hexagonal ordered VSe1.5Te0.5 (P-6m2)
functional: SCAN+rVV10
ΔEf: -0.67 eV per atom

monoclinic Rb2LiIrI2Br4 (C2/m)
functional: r2SCAN
εs: 8.2

NbNi2 (Fd-3m)
functional: r2SCAN
density of states within about 0.2 eV of the Fermi energy: 1.672 states/eV per atom

Tl3RbS2 (P-4m2), at 0.5 GPa
functional: LDA
softest optical mode frequency at q = 0 (negative if unstable): -62.66 cm⁻¹

tetragonal ordered LiMg0.5Zn0.5As (P-4m2)
functional: PET-OMat-S (machine-learned potential)
elastic stiffness constant C44: 41.43 GPa
isotropic Poisson ratio (VRH): 0.190
polycrystalline longitudinal elastic wave velocity vl: 5.318 km/s
shear sound speed (polycrystalline): 3.290 km/s
Debye temperature (elastic): 406.0 K

Nb2CrCu (Fm-3m)
functional: r2SCAN-L
ΔEf: 0.16 eV per atom

orthorhombic HfTi2Fe3Al6 (Imm2)
functional: AM05
ΔEf: -0.37 eV per atom

trigonal Cu3CdZn2S6 (P3m1)
functional: MACE-MPA-0 (machine-learned potential)
mean atomic volume: 20.1 A^3/atom